Relaxed structures from a DFT study of the recoil ejection of Br from the surface of hydroxylated monoclinic HfO2(001), with 7.6 bridging OH per nm², then modified (OH replaced by Br: 3.8 per nm²)

They can include metastable forms, forms that only their symmetry keeps from distorting, and reference structures, such as a clean host or a free molecule. Many lattices were held, and may come from another functional. Learned potentials proposed many of the starting structures, and made any amorphous part.

A slab (4 Br, 12 H, 32 Hf and 68 O atoms), relaxed in r2SCAN with the first 36 atoms held:
116
Lattice="10.179 0 0 0 10.3684 0 0 0 26.4" pbc="T T F"
H 3.292 1.962 2
H 8.381 1.962 2.001
H 3.289 7.146 2
H 8.379 7.145 2
O 3.831 1.323 2.473
O 8.92 1.323 2.473
O 3.829 6.508 2.472
O 8.919 6.507 2.472
H 0.565 0.193 2.641
H 5.654 0.192 2.641
H 0.564 5.377 2.64
H 5.653 5.374 2.643
O 4.339 3.886 2.775
O 9.429 3.885 2.775
O 4.34 9.069 2.774
O 9.429 9.069 2.774
O 1.188 0.791 3.1
O 6.277 0.791 3.099
O 1.187 5.975 3.099
O 6.276 5.973 3.1
Hf 2.993 4.966 3.691
Hf 8.083 4.966 3.691
Hf 2.994 10.15 3.691
Hf 8.083 10.15 3.691
Hf 5.069 2.405 3.925
Hf 10.159 2.406 3.925
Hf 5.069 7.59 3.924
Hf 10.158 7.59 3.924
O 1.733 3.438 4.218
O 6.823 3.437 4.218
O 1.733 8.621 4.218
O 6.823 8.621 4.218
O 3.591 1.225 5.029
O 8.681 1.225 5.029
O 3.591 6.409 5.028
O 8.681 6.409 5.028
O 4.026 3.884 5.328
O 9.115 3.884 5.328
O 4.03 9.073 5.303
O 9.119 9.073 5.303
O 0.813 1.655 5.826
O 5.902 1.655 5.826
O 0.814 6.834 5.826
O 5.903 6.834 5.826
Hf 2.446 2.783 6.203
Hf 7.536 2.782 6.203
Hf 2.46 7.964 6.187
Hf 7.549 7.964 6.187
Hf 4.704 0.219 6.645
Hf 9.793 0.219 6.645
Hf 4.725 5.395 6.648
Hf 9.814 5.395 6.648
O 1.326 4.278 6.935
O 6.415 4.278 6.935
O 1.303 9.463 6.917
O 6.392 9.463 6.917
O 3.121 1.343 7.618
O 8.211 1.343 7.618
O 3.153 6.514 7.585
O 8.243 6.514 7.585
O 3.616 9.038 7.85
O 3.615 3.855 7.945
O 8.705 3.855 7.945
O 8.705 9.038 7.85
O 0.354 0.905 8.498
O 5.444 0.905 8.498
O 0.403 6.084 8.484
O 5.493 6.084 8.485
Hf 2.053 10.138 8.814
Hf 7.142 10.138 8.814
Hf 2.09 4.987 8.853
Hf 7.179 4.987 8.853
Hf 4.293 7.558 9.204
Hf 9.382 7.558 9.204
Hf 4.221 2.34 9.278
Hf 9.311 2.34 9.278
O 0.848 3.497 9.543
O 5.937 3.497 9.543
O 0.915 8.646 9.538
O 6.005 8.647 9.538
O 2.789 6.462 10.161
O 7.878 6.462 10.161
O 2.697 1.22 10.252
O 7.787 1.22 10.252
O 3.231 9.099 10.392
O 8.32 9.099 10.392
O 3.16 3.932 10.63
O 8.25 3.933 10.63
O 5.061 1.593 11.096
O 10.15 1.593 11.096
O 0 6.861 11.097
O 5.09 6.862 11.097
Hf 1.499 2.831 11.368
Hf 6.589 2.831 11.368
Hf 1.685 7.994 11.461
Hf 6.774 7.994 11.461
Hf 3.964 0.007 11.791
Hf 9.054 0.007 11.791
Hf 4.045 5.434 11.903
Hf 9.134 5.434 11.903
O 0.53 9.474 12.091
O 5.619 9.474 12.092
O 0.406 4.144 12.239
O 5.496 4.144 12.239
O 2.268 6.282 12.604
O 7.357 6.282 12.604
O 2.996 8.911 12.934
O 8.086 8.911 12.934
Br 2.82 1.837 13.519
Br 7.91 1.837 13.519
H 1.863 6.159 13.483
H 6.953 6.159 13.484
H 3.465 8.335 13.567
H 8.555 8.336 13.567
Br 4.685 6.293 14.391
Br 9.774 6.294 14.391
